Simulation summary

Calculations on an O atom (bonded to 2 In and 2 Ga; 2.79 Å from the defect) at interstitial H (charge +1; as a hydroxyl; nearest metals Ga at 2.4 Å, In at 2.6 Å, Ga at 2.7 Å, Ga at 2.7 Å and In at 3.2 Å) in amorphous In-Ga-Zn oxide (In:Ga:Zn = 3:2:1) with HSE06 on r²SCAN geometries (remark: such values missed their lab check; a learned potential made the glass) yield an electric quadrupole coupling constant C_Q of the O-17 nucleus of 3.47 MHz.
Calculations on Hf$_{0.75}$Zr$_{0.25}$O$_{2}$ (Pbcn, SG 60) with magnesium at 6.25% of cation sites, charge neutrality being kept by oxygen vacancies at 3.12% of oxygen sites (cell and ions relaxed to zero stress, single Hf$_{23}$Zr$_{7}$Mg$_{2}$O$_{62}$ SQS cell) with DFT (PBEsol) (remark: not checked against measurements) yield a short lattice constant of the pseudocubic cell of 4.933 Å, an intermediate pseudo-cubic cell parameter of 5.200 Å and a pseudocubic long-axis length of 5.663 Å.
With DFT (r2SCAN), we obtain for a K interstitial defect (K$_{i}$) in Zn$_{4}$SeS$_{3}$ in P$\bar{4}$3m, no. 215 (alloy with an ordered atomic arrangement) (remark: this charge state isn't settled) a net atomic charge of K from Bader analysis, defect charge state -1 of 0.71 e.
With DFT (r2SCAN), we obtain for an O atom (neighbours Ga at 1.85 Å (which has 4 O), Ga at 1.95 Å (5 O), In at 2.10 Å (5 O); 2.66 Å from the defect) at an O vacancy (charge 0; the missing O was bonded to 3 In and 1 Ga; nearest metals Ga at 1.6 Å, In at 1.8 Å, In at 2.6 Å, In at 2.7 Å and Ga at 3.2 Å) in amorphous phase of In-Ga-Zn-O with 1:4:1 cation stoichiometry (remark: not checked against measurements; a learned potential made the glass; with the core hole its sign may differ) an initial-state O 1s core-level binding energy shift relative to the O average in the defect-free film of 0.27 eV and an initial-state oxygen 1s core-electron binding energy minus that of the same atom without the defect of 0.55 eV.
Calculations on the reaction SiH3N(CH3)2* → SiH2N(CH3)2* + H* on Si-terminated CoSi2(111) precovered with 3.4 (EtCp) per nm² (1.49 nm² cell) with harmonic transition-state theory on RPBE//rev-vdW-DF2 (remark: the layer has a lower arrangement that the search missed; the barrier may be too high, as the path starts above the reactants' lowest state; may be too fast, as any rise to the separated fragments isn't counted) yield a log10 of the unblocked reaction probability per gas-surface encounter at 300 °C (no blocking by the layer) of -35.4.
Calculations on the C-Cl pair (C$_{Al}$–Cl$_{O}$) in α-Al$_{2}$O$_{3}$ (defect charge 0, C1 point symmetry) with HSE06 at r²SCAN's lattice yield an average C–O bond length over 2 bonds to the defect C of 1.381 Å.
With r²SCAN on HSE06 geometries, we obtain for a Zr-for-Ga substitution (Zr$_{Ga}$) in cubic GaAs (charge 0, spin 1/2, about D2 symmetry, nucleus: Ga with 4 As at 2.45 Å, 8.03 Å from the atom with the most spin, mean of 4 alike) (remark: another electronic state than HSE06's; the isotropic part lacks core polarization; in a test radical the isotropic part was over 25% off the all-electron value) an isotropic hyperfine parameter a(⁶⁹Ga) of -0.64 MHz and an anisotropic part (A∥ − a$_{iso}$)/2 of the ⁶⁹Ga hyperfine interaction of -0.09 MHz.
Calculations on an O atom (bonded to 1 H at 1.01 Å, 1 Zn at 1.99 Å and 2 In at 2.21 to 2.29 Å; bonded to the added H; 4.0 Å into the amorphous In3GaZn2O8 from the interface) at interstitial H (charge +1; 3.2 Å into the amorphous In3GaZn2O8 from the interface) in a stack of a-HfO$_{2}$/a-In$_{3}$GaZn$_{2}$O$_{8}$ stack with PBEsol ΔSCF on HSE06 geometries (remark: atoms' shifts narrowly missed their lab check; one small model of the interface) yield a ΔBE(O 1s) vs. the interior mean of defect-free amorphous In$_{3}$GaZn$_{2}$O$_{8}$ of 1.14 eV, an O 1s core-level shift in the initial-state approximation, relative to the average for atoms inside the amorphous In$_{3}$GaZn$_{2}$O$_{8}$ in the absence of the defect of 0.70 eV and an O 1s final-state shift, referenced to the mean peak position in the interior of the pristine amorphous In$_{3}$GaZn$_{2}$O$_{8}$ of 0.44 eV.
Calculations on the reaction Ni(CH2CHCH2)2* → Ni(CH2CHCH2)* + CH2CHCH2* on Ni-terminated δ-Ni2Si(100) (axes b < a < c) precovered with 4.8 I per nm² (simulation cell of 1.05 nm² in the surface plane) with harmonic transition-state theory on rev-vdW-DF2 (remark: this method missed its lab check on clean surfaces' barriers; the layer rearranges into a higher form than its reference, and a lower one may exist; may be too fast, as any rise to the separated fragments isn't counted) yield a log10 of the unblocked reaction probability per gas-surface encounter at 300 °C (no blocking by the layer) of -0.4.
With hybrid DFT (HSE06), we obtain for a Ni-for-Ge substitution (Ni$_{Ge}$) in rutile GeO$_{2}$ (charge -1, spin 1/2, about D2h symmetry, nucleus: Ge with 6 O at 1.81 to 1.92 Å, 3.43 Å from the atom with the most spin, mean of 4 alike) a ⁷³Ge quadrupolar coupling constant of 30.9 MHz, a η of 0.59, a spin density integrated over the atom's Voronoi cell of 0.002 electrons, a l = 0 projected spin population in the atom's PAW sphere of 0.001 electrons, a p-orbital spin population in the atom's PAW sphere of 0.001 electrons and a d-projected spin magnetization within the atom's PAW sphere of 0.001 electrons.
Calculations on the aqueous equilibrium [TaO(OH)3(H2O)2] + C6H6O3 ⇌ [Ta(C6H5O3)(OH)4] + 2 H2O (ligand, in any protonation state: maltolate) with ωB97M-V/C-PCM//B3LYP-D4 with no outer waters (remark: not checked against measurements, and ωB97M-V/SMD's mean absolute error on binding constants is 9.3 log units) yield a log10(K$_{eq}$) at T = 25 °C of 12.0.
Calculations on hydrogen diffusion along the CSL heterointerface of Ir(111) and Ta-terminated TaN(0001) in the WC structure (16:13 lattice match, 13.9° rotation, strains of 2.7% and 2.7% in TaN) with DFT (r2SCAN) (remark: this method missed its lab check; an idealized interface) yield a sum of migration energy along [$\bar{1}$01] and any defect formation energy of 1.25 eV, a sum of migration energy along [1$\bar{2}$1] and any defect formation energy of 1.25 eV, a minimum activation energy over directions, referenced to bulk diffusion of 0.94 eV and a ΔQ + E$_{seg}$ for the direction of lowest activation energy, with ΔQ = Q$_{gb}$ − Q$_{bulk}$ of -0.38 eV.
With optB88-vdW//rev-vdW-DF2, we obtain for the reaction Rh(acac)(cod)* → Rh(cyclo[CH2CH2CHCHCH2CHCHCH])(acac)* + H* on Rh(111) precovered with 7.6 O per nm² (1.57 nm² cell, acac: acetylacetonate, cod: 1,5-cyclooctadiene) (remark: the same calculation in rev-vdW-DF2 missed its lab check on clean surfaces' barriers; the layer rearranges into a higher form than its reference, and a lower one may exist; the layer has a lower arrangement that the search missed; the search may have missed a lower arrangement of the layer) an energy barrier for the surface reaction from the adsorbed initial state of 1.76 eV.
Calculations on the wet-chemical oxidation of the silicon–tin bond in SiH$_{3}$–SnH$_{3}$ (SiGeSn cluster model) by aqueous peracetic acid (3 extra explicit H2O, [etchant] = 1 M, multistep oxidation pathway) with LC-ωPBE-D3(BJ)/SMD//B3LYP-D4 (remark: this method missed its lab check; no saddle was found, so a constrained structure stands in for it) yield a Gibbs energy of activation Δ‡G for TS1 measured from the isolated reactants (formation of the Si-O bond, 25 °C) of 103.0 kJ mol⁻¹.
With rev-vdW-DF2//r²SCAN+rVV10, we obtain for the etch step (*Ge)3GeF + H2O(g) → (*Ge)3Ge(OH) + HF(g) (H2O replacing F) on F-terminated Ge(111) with one F per top-layer Ge atom (lateral cell area of 1.25 nm²) (remark: r2SCAN+rVV10 missed its lab check on barriers) an E(TS) − E(adsorbed state) of 0.54 eV, a ΔE$_{TS}$ (relative to the separated reactants) of 0.08 eV, an E$_{TS}$ − E$_{products}$(ads) of 0.34 eV and a largest cumulative energy rise from any state to a later one on the reaction and desorption pathway of 0.59 eV.
With binary-encounter-Bethe (BEB) theory on Hartree-Fock orbitals with an ωB97M-V threshold, we obtain for gaseous XeF4 (name: xenon tetrafluoride) (remark: this method missed its lab check) a total electron ionization (EI) cross-section maximum of 7.36 Å².